Simulation summary

With r²SCAN, we obtain for a neutral N interstitial in Y3Sc3IrTe2 (space group P31m) (27-atom cell) a greatest distance moved by any host atom of 0.291 Å. With PBEsol+DMFT, we obtain for RuWO5 (space group Amm2) a long-time d-shell moment in the paramagnet (maximum over sites) of 0.215 μB, a max. instantaneous d moment of 1.542 μB and a quasiparticle mass enhancement 1/Z of 1.201. With r²SCAN, we obtain for Zr_Ti in TiPd2Zn (space group I4/mmm) (1 of 8 replaced) a lattice constant a of 3.969 Å, a c-axis length of 7.477 Å, a mean distance between the dopant and its 12 nearest neighbours of 2.799 Å and a per-atom volume change ΔV/V0 of 1.325 %. With GGA-PBEsol, we obtain for a Zr2PtGe(100) slab (space group P21/m) (film thickness 10.2 Å) a density of states N(E) averaged over approximately EF ± 0.2 eV of 0.688 states/eV per atom.